[DFT-r2SCAN] (10-11)-oriented hexagonal SrPt2B surface (P6222, no. 180): surface energy per unit area = 1.1 J/m²